According to DFT-LDA, α-CdO$_{4}$S (Pmn2$_{1}$, no. 31) has a theoretical width of the largest electronic gap close to E$_{F}$ of 3.130 eV and a theoretical energy of the lowest unoccupied state relative to the highest occupied state of 3.130 eV.